Calculated properties

tetragonal Pb$_{4}$CdTe$_{5}$ in I4/mmm, tetragonal by revTPSS → median energy of the optical transitions 2.089 eV
tetragonal Ir$_{4}$Hg$_{3}$Si in I4/mmm, tetragonal by PET-MAD-S 1.6 (machine-learned potential) → volume 16.1 Å³ per atom